Calculations on FeP in C2/m with PBEsol+DMFT yield a maximum long-time d-shell magnetic moment in the paramagnetic phase of 0.226 μB, a maximum short-time (τ = 0) d-shell moment of 1.655 μB and a ratio of the quasiparticle effective mass to the band mass of 1.383.

Calculations on Zn₁₁CdS₂Se₁₀ in P1 (small pair separation) with Stillinger-Weber (force field) yield an energy change ΔE on forming the pair from isolated defects of 0.031 eV.

With r2SCAN, we obtain for Nb₂WRh₃Al₆ in Cmmm an electronic DOS in a window of about ±0.4 eV centered on the Fermi energy of 0.403 states/eV per atom, a G_Hill of 90.08 GPa, a Hill Young's modulus EH of 232.7 GPa, a ΔE_mix vs. P4/mmm NbRhAl₂ and P4/mmm WRhAl₂ of -6.364 meV atom⁻¹, a VRH Poisson's ratio of 0.292 and a longitudinal sound velocity vl (polycrystalline) of 6.216 km s⁻¹.

Calculations on Al-site Si (SiAl) (next to 3 P and 1 Sb) in Al₅PAsSb₃ in R3m (1/20 substitution) with HSE06 yield a calculated ε(lowest unoccupied) − ε(highest occupied) of 0.000 eV.

Calculations on Cu substituting for Ag in Zr3Ag in Pm-3n (1 in 8) with r2SCAN yield an energy of substitution of 0.15 eV.

Calculations on a neutral Rh vacancy in Rh4ZnGe2 in P4/mmm (28-atom cell) with r2SCAN yield an electronic DOS in a window of about ±0.4 eV centered on the Fermi energy of 0.347 states/eV per atom.

Calculations on P substituting for S (site 1 of 2) in La4PtSeS2 in P2/m (1 in 8) with vdW-DF-C09 yield an electronic DOS in a window of about ±0.4 eV centered on the Fermi energy of 0.673 states/eV per atom.

Calculations on a neutral Pb vacancy (VPb) (site 1 of 2) in Mg₂Pb₂SnS₅ in R3m (30-atom simulation cell) with HSE06 yield a mean radial displacement of the defect's first coordination shell (positive outward) of 0.166 Å and a maximum atomic displacement in the host lattice of 0.685 Å.

Calculations on a slab model of the (100) surface of SrPdAl₃ (~13 Å thick, outermost Al replaced by Sn) with PBEsol yield an electronic DOS in a window of about ±0.2 eV centered on the Fermi energy of 0.510 states/eV per atom.

With r2SCAN+SOC, we obtain for the (101) face of MgHf₂Ir₃ in P4/mmm (15.0 Å thick layer) a calculated band-gap energy of 0.00 eV.

With HSE06, we obtain for the (110) face of NaGaO₂ in I4̄2d (3.7 Å thick layer) a mean nearest-neighbor separation of 1.925 Å, a vertical distance between the film's topmost and bottommost nuclei of 2.567 Å and a separation of the closest pair of atoms of 1.845 Å.

Calculations on a neutral B vacancy (site 1 of 2) in TaNbFe2B2 in Amm2 (30-atom cell) with r2SCAN yield a mean radial displacement of the defect's first coordination shell (positive outward) of 0.064 Å and a maximum atomic displacement in the host lattice of 0.064 Å.

With PBEsol, we obtain for the (010) face of Y₆P₅As in C2/m (6.0 Å thick layer) an electronic DOS in a window of about ±0.2 eV centered on the Fermi energy of 0.405 states/eV per atom.

With HISS, we obtain for the (112̄0) face of In₅NP₄ in R3m (4.0 Å thick layer) a VBM depth below vacuum of 6.22 eV.

With HSE06, we obtain for Co-site Au (AuCo) (site 5 of 5) in Ru₂Co₅Cu₅ in P3m1 (20% Au doping) an electronic DOS in a window of about ±0.4 eV centered on the Fermi energy of 0.355 states/eV per atom, a spin polarisation near the Fermi level of -24.15 %, a total spin moment per cell of 10.4 μB and a maximum site-projected spin moment of 2.204 μB.

Calculations on the (010) face of CaTi₂N₃ in Immm (10.3 Å thick layer) with r2SCAN yield an E_surf of 1.28 J/m^2.